{"compound": "trigonal Bi2Sn2S5", "space_group": "P-3m1, no. 164", "method": "r2SCAN+rVV10 with the gap of HSE06, with independent particles", "film extinction coefficient at 193 nm": 1.79, "index of refraction of the film at 193 nm": 0.88}
{"compound": "trigonal HgGeTe", "space_group": "P3m1, no. 156", "method": "G0W0 from r2SCAN", "G0W0/r2SCAN relative band narrowing at EF [%]": -4, "G0W0 occupied bandwidth (r2SCAN starting point) [eV]": 5.85, "G0W0 quasiparticle weight at the Fermi level (r2SCAN starting point)": 0.736}